Computed values

| Crystal | Symmetry | Method | Mass per unit volume [g cm⁻³] | Average nearest-neighbor distance [angstrom] | a-axis lattice constant [angstrom] | c [angstrom] | Average of the 12 shortest interatomic distances from the Pb site [angstrom] |
|---|---|---|---|---|---|---|---|
| In₄Pb | P3̄m1 | PBEsol | 8.399 | 3.279 | 3.365 | 13.44 | 3.382 |